proton bound to O at the 180° domain wall on (100) in tetragonal PbTiO3, with a and b clamped to SrTiO3, charge +1, defect at (0, 0.5, 0.5) of the non-polar parent's cell, one defect per 65 Å² of wall, wall moving held flat by r2SCAN+rVV10 (remark: not checked against measurements; uncorrected for its images' field, which can attract the wall) => barrier to the wall stepping through the defect in the more favourable direction 0.262 eV, domain-wall step barrier through the defect, harder direction 0.425 eV, highest overall energy barrier for domain-wall motion past the defect in the easier direction 0.524 eV, overall migration barrier of the domain wall past the defect in the harder direction 0.527 eV
bare (0001) face of ruthenium, reaction RuCpEt(CO)2 → C9H9O2Ru* + H* (by C-H scission; RuCpEt(CO)2 = dicarbonyl(cyclopentadienyl)(ethyl)ruthenium) at a full inhibitor layer of acetic acid (bound by AcOH → C2H3O2* + ½ H2; 7.6 per nm²), less one molecule per cell,, 1.57 nm² cell, gas at 10 Pa by transition-state theory on optB88-vdW//r2SCAN+rVV10 (remark: not checked against measurements; with estimated vibrations) => E_a(from adsorbed state, 250 °C) in the Arrhenius rate law 1.11 eV, base-10 logarithm of the unimolecular rate constant from the adsorbed state in s⁻¹ at 250 °C 0.4, lg of the reactive collision probability at the surface at 250 °C -12.5
SiO2 glass, reaction Si-O + H2O → Si-OH + H-O of one molecule with one Si-O bond, at one 1.63 Å bond picked as typical, with the attacked Si bonded to 4 O, and the leaving O to 2 Si at an angle of 142° to the bond by transition-state theory on r2SCAN+rVV10 (remark: not checked against measurements; a learned potential made the glass; rough, as the saddle's unstable mode wasn't resolved; no tunnelling or back reaction) => log10 of the attempt frequency in s⁻¹ at 25 °C, including the zero-point energy factor 11.4, base-10 logarithm of the unimolecular rate constant in s⁻¹ for reaction of the pre-reactive complex at 400 °C -1.8, log10(r/s⁻¹) for the per-bond rate r at 400 °C and an equilibrium gas pressure of 1 bar -4.7, log10 of the attempt frequency in s⁻¹ at 400 °C, including the zero-point energy factor 10.9, base-10 logarithm of the unimolecular rate constant in s⁻¹ for reaction of the pre-reactive complex at 900 °C 3.4, log10(r/s⁻¹) for the per-bond rate r at 900 °C and an equilibrium gas pressure of 1 bar -0.5
CuAu-ordered AlAs2Ga, Li_Al center, an ordered alloy by r2SCAN with HSE06 band edges (remark: may be too deep; only probably shallow) => charge-state transition level (-/0) referenced to the VBM 0.09 eV, charge-state transition level (-/0) under the CBM 1.76 eV
α-aluminium oxide, H_i–H_i complex, in its lowest form at each charge by HSE06 hybrid DFT (remark: not checked against measurements) => change in defect formation energy at -1.5% volumetric strain under hydrostatic deformation, charge state 0 114 meV, change in defect formation energy at +1.5% volumetric strain under hydrostatic deformation, charge state 0 -111 meV, strain-induced shift in formation energy under -2% in-plane biaxial strain on (001), charge state q = 0 302 meV, strain-induced shift in formation energy under +2% in-plane biaxial strain on (001), charge state q = 0 -285 meV, change in defect formation energy at -1% strain under uniaxial stress along [100] for charge state 0, most favorable orientation 47 meV, change in defect formation energy at +1% strain under uniaxial stress along [100] for charge state 0, most favorable orientation -56 meV
InGaZnO4 in the amorphous phase, O atom (bonded to 1 In and 2 Ga; 3.19 Å from the defect) at an O vacancy holding one H (charge +1; as H on metal; the missing O was bonded to 3 In and 1 Zn; nearest metals Zn at 1.9 Å, In at 2.0 Å, In at 2.4 Å, In at 2.4 Å and Ga at 3.5 Å) by r2SCAN meta-GGA (remark: such values missed their lab check; a learned potential made the glass) => oxygen-17 quadrupolar coupling C_Q 5.55 MHz, asymmetry parameter of the nuclear quadrupole interaction 0.53
single sulfur atom on the (111) face of copper by transition-state theory on PBEsol with r2SCAN+rVV10's prefactor (remark: the same calculation in r2SCAN+rVV10 missed its lab check on barriers; only a scale, as the barrier is under 3 kT) => single-path hopping rate in the most favorable direction at 400 °C 2.7e+11 s⁻¹
Σ13 (31-40)[0001] symmetric tilt grain boundary in hcp Ti by RPBE (remark: not checked against measurements; a lower structure may exist; the work of separation may be too high; may not be converged; the boundary is a wide layer; the boundary was relaxed in a higher electronic state) => W_sep (work of separation) 3.35 J/m^2
slab model of the monoclinic ZrO2 (111) surface (P21/c, free-standing, 5 cation layers), with 4 HF taken up on each face per 49 Å² cell by r2SCAN+rVV10 (remark: not checked against measurements) => eff. coordination no., cation layer 1 from the surface, avg. of both faces 6.6, eff. coordination no., cation layer 2 from the surface, avg. of both faces 6.7, eff. coordination no., cation layer 3 from the surface, avg. of both faces 6.7
H-covered Si(001)-2×1, with its top layer of Ge, reaction H* + H* → H2(g) (recombinative desorption) at neighbouring atoms of two dimers in one row (Ge-H and Ge-H), 2.36 nm² cell by r2SCAN+rVV10 => R(H-H) in the transition-state geometry, new bond 0.79 angstrom, transition-state interatomic distance of the Ge–H bond broken in the reaction, smaller of two values 2.34 angstrom, transition-state interatomic distance of the Ge–H bond broken in the reaction, larger of two values 2.35 angstrom, lower limit of the transition-state imaginary frequency 228 cm^-1
interstitial H near the interface of amorphous SiO2 on amorphous InGaZnO4, 0.6 Å into the amorphous InGaZnO4 from interface 2, bonded to 1 O at charge +1, bonded to 1 O at charge -1, Fermi level at the VBM of amorphous InGaZnO4, against H2 molecules by HISS (remark: one site in one model; probably a metastable form; not checked against measurements) => defect formation energy in charge state 0 2.41 eV
SiFI3 adsorbed on Si-terminated TaSi2(10-12) by rev-vdW-DF2 (remark: this method missed its lab check on binding energies) => Gibbs free energy change on adsorption (harmonic) at 200 °C and 10 Pa 0.70 eV, Gibbs free energy change on adsorption (harmonic) at 300 °C and 10 Pa 0.97 eV, Gibbs free energy change on adsorption (harmonic) at 400 °C and 10 Pa 1.23 eV
CO on NH-terminated θ-TaN(0001), a complete NH layer occupying the next N sites, coverage 1.12 per nm², intact by rev-vdW-DF2 (remark: not checked against measurements; an idealized termination; a bond of the surface opens) => adsorption energy E_ads (negative = exothermic) -0.69 eV
amorphous HfO2 sandwiched between TiN(001) electrodes with 5.2 additional O atoms/nm², N atom (bonded to 5 Ti at 2.12 to 2.18 Å and 1 La at 2.98 Å; bonded to the added La; in the electrode's outer plane) at La on Hf's site (2.9 Å into the amorphous HfO2 from the electrode's outer plane) in a stack by r2SCAN ΔSCF (remark: atoms' shifts narrowly missed their lab check; one small model of the interface; the stack has a lower, rebuilt form; includes a wider rearrangement of the stack; atoms move off their sites) => Fermi-level-referenced N 1s binding energy (calibrated with one measured line) 396.49 eV, N 1s XPS peak shift on the binding-energy scale, measured from the mean position inside the defect-free electrode -0.80 eV
graphite (0001), one impact of a neutral 14 eV Ar atom, incident at 45° from the normal, on a line that passes 2.00 Å from C at the top and 1.01 Å from C at the top, slab at 0 K, at the moment of the greatest force on the projectile by r2SCAN molecular dynamics (remark: one trajectory, not a mean) => F_projectile 13.4 eV/Å, distance between the projectile and the nearest C atom 2.04 angstrom, projectile depth below the topmost host atom (negative if above) -1.65 angstrom, projectile kinetic energy E_k 6.80 eV
O-vacancy defect near the interface of an amorphous HfO2 film on amorphous In3GaZn2O8, 5.5 Å into the amorphous HfO2 from interface 2, at a site bonded to 3 Hf by HISS (remark: one site in one model; one charge is only metastable; not converged with the cell's size; a lower structure may be missing; the same calculation in HSE06 missed its lab check) => E(+2/0) − E_V, with E_V of amorphous In3GaZn2O8 4.79 eV